First-principles data

Within HSE06 ΔSCF on r²SCAN geometries, the (W_Mo + V_S) complex in 2H-molybdenum disulfide (2H polytype, at the measured lattice, charge 0, atom: W with 5 S at 2.36 to 2.39 Å, part of the defect) (remark: such values missed their lab check, which had only other elements) is found to have a W 4f binding energy minus that of tungsten substituting for molybdenum in charge state 0 of -0.08 eV.

A W atom (bonded to 10 W at 2.64 to 3.15 Å and 1 Hf at 3.18 Å; 3.8 Å from the defect's centre; in the electrode's outer plane) at C on O's site (1.4 Å outside the electrode's outer plane) in a stack of m-HfO2(010) between W(110) electrodes was studied in PBEsol ΔSCF on r²SCAN geometries (remark: atoms' shifts narrowly missed their lab check; one small model of the interface; atoms move off their sites), where its ΔBE (W 4f, same atom, with defect minus without) equals -0.44 eV, its W 4f core-level shift in the initial-state approximation, with respect to the same atom in the absence of the defect equals -0.45 eV and its core-hole screening contribution to the W 4f shift with respect to the same atom in the absence of the defect equals 0.01 eV.

Within PBEsol ΔSCF on r²SCAN geometries, the (Ga_Hf + W_Hf) complex in HfZrO4 (HZO) (Pc) (polar orthorhombic phase, Hf and Zr in alternate (001) planes, charge +1, atom: W with 7 O at 1.84 to 2.23 Å, part of the defect) (remark: such values missed their lab check, which had only other elements) is found to have a W 4f binding energy minus that of tungsten substituting for hafnium in charge state +2 of -0.28 eV.

N on Se's site next to Ta on W's site in 2H-WSe2 (P63/mmc) (2H polytype, at the measured lattice, charge 0, atom: W with 1 N at 2.00 Å and 5 Se at 2.53 to 2.56 Å, 2.0 Å from the defect) was studied in r²SCAN ΔSCF (remark: such values missed their lab check, which had only other elements), where its ΔEB(W 4f) relative to the perfect crystal equals 0.01 eV, its initial-state contribution to the W 4f core-level shift relative to the perfect crystal equals 0.02 eV and its final-state contribution to the W 4f core-level shift relative to the perfect crystal equals -0.01 eV.

A W atom (bonded to 1 H at 2.05 Å and 5 Se at 2.50 to 2.53 Å; bonded to the added H; 3.1 Å into the monolayer WSe2 from the other interface) at a Se vacancy with added 2 H (charge +2; 1.3 Å into the monolayer WSe2 from the interface) in a stack of amorphous HfO2/monolayer WSe2 stack was studied in HSE06 ΔSCF on HSE06+D3(BJ) geometries (remark: atoms' shifts narrowly missed their lab check; one small model of the interface), where its W 4f core-level shift vs. the average line in pristine monolayer WSe2 equals 0.73 eV.

Within PBEsol ΔSCF on r²SCAN geometries, a W atom (bonded to 2 O at 2.10 to 2.18 Å and 8 W at 2.66 to 3.21 Å; bonded to the added O; in the electrode's outer plane) at interstitial O (1.2 Å outside the electrode's outer plane) in a stack of W(110)–amorphous SiO2–W(110) junction with O added at an areal density of 1.8 nm⁻² (remark: atoms' shifts narrowly missed their lab check; one small model of the interface; the stack has a lower, rebuilt form) is found to have a ΔBE (W 4f, same atom, with defect minus without) of 0.34 eV, a W 4f core-level shift in the initial-state approximation, with respect to the same atom in the absence of the defect of 0.36 eV and a core-hole screening contribution to the W 4f shift with respect to the same atom in the absence of the defect of -0.02 eV.

Within HSE06 ΔSCF on r²SCAN geometries, the (C_O + W_In) complex in bixbyite indium oxide (Ia-3) (charge +1, on the In site with 6 O at 2.13 to 2.23 Å, atom: W with 1 C at 1.82 Å and 5 O at 1.94 to 2.39 Å, part of the defect) (remark: such values missed their lab check, which had only other elements) is found to have a W 4f binding energy minus that of tungsten substituting for indium in charge state +3 of -2.89 eV.